First-principles data

DFT-PBE predicts that ordered Cs₀.₅Rb₀.₅I in R-3m has a softest optical mode frequency at q = 0 (negative if unstable) of 43.90 1/cm.